First-principles data

F_i in Al (aluminum) (Fm-3m, No. 225) (energetically preferred site, F with 4 neighboring Al) was studied in r2SCAN, where its d_min(F-Al) equals 2.01 Å and its d(F–nearest ideal Al site) equals 1.72 Å.